A W atom (bonded to 1 O at 2.03 Å, 8 W at 2.58 to 3.26 Å and 1 Al at 3.22 Å; 2.1 Å from the defect's centre; in the electrode's outer plane) at an O vacancy (1.4 Å outside the electrode's outer plane) in a stack of a-Al2O3 between two W(110) contacts (6.2 extra O/nm²) was studied in r²SCAN ΔSCF (remark: atoms' shifts narrowly missed their lab check; one small model of the interface; the stack has a lower, rebuilt form), where its EB(W 4f, with defect) − EB(W 4f, same atom without defect) equals -0.34 eV.